DFT results

rev-vdW-DF2 run on CH3CH2CH2_ads on nickel (111) finished: nearest surface Ni distance from adsorbate C = 2.09 Å, nearest surface Ni distance from adsorbate H = 1.82 Å, maximum C–C bond distance in the adsorbate = 1.53 Å, C–H bond length in the adsorbate = 1.15 Å